{"compound": "fluorine-functionalized amorphous HfO₂ at a coverage of 6.7 F/nm²", "system": "reaction F* + HfCl4 → Cl* + HfFCl3, 1.19 nm² cell, gas at 10 Pa", "method": "transition-state theory on HSE06-D3(BJ)//r²SCAN+rVV10", "remark": "r2SCAN+rVV10 missed its lab check on sticking probabilities; includes a rearrangement of the surface; one patch of a glass that a learned potential made; the product can fall back, so it assumes a further step that takes 1 s; the saddle may be that of another motion; the slab has a lower form", "lg(r_net / s⁻¹) per site, competing pathways excluded, T = 150 °C": -1.5, "lg(r_net / s⁻¹) per site, competing pathways excluded, T = 250 °C": -0.6, "lg(r_net / s⁻¹) per site, competing pathways excluded, T = 350 °C": 2.3, "lg(r_net / s⁻¹) per site, competing pathways excluded, T = 450 °C": 3.8}
{"compound": "pristine TiN(100)", "system": "reaction [C6H6N]* + AlHMe2 → Me* + [C6H6N]AlHMe* (AlHMe2 = hydridodimethylaluminium) at a full inhibitor layer of aniline (bound by aniline → C6H6N* + ½ H2; 4.5 per nm²), less one molecule per cell,, 1.78 nm² cell, gas at 10 Pa", "method": "transition-state theory on rev-vdW-DF2//r²SCAN+rVV10", "remark": "not checked against measurements; a lower path may exist; from a constrained structure, not a true saddle; in the adsorbed product the ligand only bridges to the surface; its electronic state is in doubt; the product can fall back, so it assumes a further step that takes 1 s; the top may be a constrained point on the way into the layer; the top of the way in, as none of the reaction's own was located; with estimated vibrations", "lg(r_net / s⁻¹) per site, competing pathways excluded, T = 150 °C": -6.7, "lg(r_net / s⁻¹) per site, competing pathways excluded, T = 250 °C": -5.5, "lg(r_net / s⁻¹) per site, competing pathways excluded, T = 350 °C": -6.2}
{"compound": "bare Ru(0001)", "system": "reaction CCTBA → C12H9Co2O6* + H* (by C-H scission; CCTBA = dicobalt hexacarbonyl tert-butylacetylene) at a full inhibitor layer of (dimethylamino)trimethylsilane (bound by SiMe3(NMe2) → SiC5H14N* + ½ H2; 1.9 per nm²), less one molecule per cell,, 1.57 nm² cell, gas at 10 Pa", "method": "transition-state theory on r²SCAN+rVV10", "remark": "not checked against measurements; an unconfirmed saddle; with estimated vibrations", "lg(r_net / s⁻¹) per site, competing pathways excluded, T = 150 °C": 4.1, "lg(r_net / s⁻¹) per site, competing pathways excluded, T = 250 °C": 4.1, "lg(r_net / s⁻¹) per site, competing pathways excluded, T = 350 °C": 4.0}
{"compound": "bare W(110)", "system": "reaction [C6H6N]* + AlCl3 → Cl* + [C6H6N]AlCl2* at a full inhibitor layer of aniline (bound by aniline → C6H6N* + ½ H2; 2.7 per nm²), 1.48 nm² cell, gas at 10 Pa", "method": "transition-state theory on r²SCAN+rVV10", "remark": "not checked against measurements; the product can fall back, so it assumes a further step that takes 1 s; with estimated vibrations", "lg(r_net / s⁻¹) per site, competing pathways excluded, T = 150 °C": -3.5, "lg(r_net / s⁻¹) per site, competing pathways excluded, T = 250 °C": -2.8, "lg(r_net / s⁻¹) per site, competing pathways excluded, T = 350 °C": -2.4}